{"formula": "the gas-phase reaction Sc(OMe)3 → ScH(OMe)2 + HCHO", "xc": "transition-state theory on CCSD(T)//PBE0-D3(BJ)", "remark": "not checked against measurements; the saddle lies below the separated products", "log10 of the HPL rate constant k∞ in s⁻¹ at 200 °C": -11.4, "log10 of the HPL rate constant k∞ in s⁻¹ at 300 °C": -6.2, "log10 of the HPL rate constant k∞ in s⁻¹ at 400 °C": -2.5}